Computed values

| formula | symmetry | case | functional | remark | result | experiment |
|---|---|---|---|---|---|---|
| Hf₃Zr₄TiN₈ | Cm | neutral Hf vacancy (V_{Hf}) (site 3 of 3), 48-atom host supercell | HSE06 | - | N(E) within ~0.4 eV of EF 0.248 states/eV per atom | - |
| MnPt₉Sn₂ | P4/mmm | - | r2SCAN | - | N(E) within ~0.4 eV of EF 0.572 states/eV per atom; spin polarization near EF 11.89 %; largest local magnetic moment (spin contribution) 4.242 μ_B | - |
| Cr23C6 | Fm-3m | W substituting for Cr (12-fold site), 1 in 23 | LDA | - | N(E) within ~0.4 eV of EF 0.873 states/eV per atom | - |
| Ti7WSn2C4P2 | P3m1 | middle pair | HISS | - | N(E) within ~0.4 eV of EF 0.307 states/eV per atom | - |
| YMn₂Ge₂ | I4/mmm | - | HISS | - | N(E) within ~0.4 eV of EF 0.223 states/eV per atom; spin polarization near EF -27.47 %; largest local magnetic moment (spin contribution) 4.198 μ_B | ordered moment 2.95 μB (for Mn) |
| Heusler Co₂MnGa | - | - | HSE06 | - | N(E) within ~0.4 eV of EF 0.314 states/eV per atom; spin polarization near EF -20.64 %; largest local magnetic moment (spin contribution) 4.015 μ_B | ordered moment 3 μB (L21, for Mn) |
| CrB-type scandium monosilicide | - | Ti incorporated on the Sc sublattice (Ti_{Sc}), sublattice concentration 1/14 | PBEsol | - | N(E) within ~0.4 eV of EF 0.531 states/eV per atom | - |
| Sc₂IrAl | Fm3̄m | neutral Al vacancy (V_{Al}), 32-atom host supercell | r2SCAN | - | N(E) within ~0.4 eV of EF 0.416 states/eV per atom | - |
| La₂Pt₄AlGe₃ | P4̄m2 | neutral Pt-on-Ge antisite (Pt_{Ge}) (4-fold site), 30-atom host supercell | r2SCAN+SOC | - | N(E) within ~0.4 eV of EF 0.530 states/eV per atom | - |
| MnAgIn₂Se₄ | I4̄2m | neutral Ag-on-In antisite (Ag_{In}), 32-atom host supercell | LDA | - | N(E) within ~0.4 eV of EF 0.242 states/eV per atom; spin polarization near EF -45.79 %; total magnetic moment per cell 18.86 μ_B; largest local magnetic moment (spin contribution) 4.282 μ_B | - |
| W2C | P-31m | Ti substituting for W, 1 in 18 | r2SCAN+rVV10 | - | N(E) within ~0.4 eV of EF 0.492 states/eV per atom | - |
| Ba2PtPdGa6 | R-3m | - | r2SCAN | - | N(E) within ~0.4 eV of EF 0.261 states/eV per atom | - |
| TbIr3B2 | P6/mmm | S substituting for B, 1 in 12 | PBEsol | - | N(E) within ~0.4 eV of EF 1.251 states/eV per atom; spin polarization near EF -72.92 %; total magnetic moment per cell 35.94 μ_B; largest local magnetic moment (spin contribution) 5.901 μ_B | - |
| ScGeSe | P4/nmm | Y substituting for Sc, 12.5% Y | PBEsol | doubtful | N(E) within ~0.4 eV of EF 0.391 states/eV per atom | - |
| Y3ZnAl2 | P4/mmm | neutral Al vacancy, 24-atom cell | r2SCAN | - | N(E) within ~0.4 eV of EF 0.617 states/eV per atom | - |
| MgTi₄SnC₂ | P6̄m2 | Pb incorporated on the Sn sublattice (Pb_{Sn}), sublattice concentration 1/4 | r2SCAN | - | N(E) within ~0.4 eV of EF 0.531 states/eV per atom | - |
| TiNbTe | P4/nmm | - | rev-vdW-DF2 | - | N(E) within ~0.4 eV of EF 0.772 states/eV per atom | - |
| Zr₂GaSb₃ | P4̄m2 | Zn incorporated on the Ga sublattice (Zn_{Ga}), sublattice concentration 1/4 | r2SCAN+SOC | - | N(E) within ~0.4 eV of EF 0.399 states/eV per atom | - |
| Ti3Rh2NiGaAl2 | Amm2 | neutral Ni-on-Ti antisite (site 2 of 2), 27-atom cell | SOGGA11 | - | N(E) within ~0.4 eV of EF 0.645 states/eV per atom | - |
| Hf2Se3 | Cc | - | optB88-vdW | - | N(E) within ~0.4 eV of EF 0.448 states/eV per atom | - |
| TiNi2Al3 | P4/mmm | Mo substituting for Ti, 1 in 4 | r2SCAN | - | N(E) within ~0.4 eV of EF 0.480 states/eV per atom | - |
| DyNi₂Ge₂ | I4/mmm | - | LDA (VWN) | - | N(E) within ~0.4 eV of EF 2.431 states/eV per atom; spin polarization near EF -72.41 %; largest local magnetic moment (spin contribution) 4.725 μ_B | - |
| IrSn | P3̄m1 | - | HSE06 | - | N(E) within ~0.4 eV of EF 0.305 states/eV per atom | - |
| Ta₂NbMoSe₈ | P6̄m2 | - | r2SCAN | - | N(E) within ~0.4 eV of EF 0.516 states/eV per atom | - |
| La₂Zn₃GaGe₄ | C222 | Ba incorporated on the La sublattice (Ba_{La}), sublattice concentration 1/6 | PBEsol | - | N(E) within ~0.4 eV of EF 0.329 states/eV per atom | - |
| Cu₂RhSe₄ | P2/m | Cl incorporated on the Se sublattice (Cl_{Se}) (next to 2 Cu and 2 Rh), sublattice concentration 1/16 | PBEsol | - | N(E) within ~0.4 eV of EF 0.389 states/eV per atom | - |
| Ti₂TaMoAl₈ | Pmm2 | Zn incorporated on the Al sublattice (Zn_{Al}) (site 3 of 8), sublattice concentration 1/16 | HSE06 | - | N(E) within ~0.4 eV of EF 0.371 states/eV per atom | - |
| Y2In5Sn | Pbam | neutral O interstitial, 32-atom cell | r2SCAN | - | N(E) within ~0.4 eV of EF 0.408 states/eV per atom | - |
| IrIn2BiO8 | Cmmm | - | optB88-vdW | not the ground state | N(E) within ~0.4 eV of EF 0.298 states/eV per atom; spin polarization near EF 13.25 %; largest local magnetic moment (spin contribution) 0.643 μ_B | - |
| LuB₂C | Pbam | - | SG4 | - | N(E) within ~0.4 eV of EF 0.187 states/eV per atom | - |
| LaNbPO | P4/nmm | - | r2SCAN | - | N(E) within ~0.4 eV of EF 0.377 states/eV per atom | - |
| ZrTi₄Co | P4/mmm | - | PBEsol | - | N(E) within ~0.4 eV of EF 1.156 states/eV per atom; spin polarization near EF -0.45 %; largest local magnetic moment (spin contribution) 0.345 μ_B | - |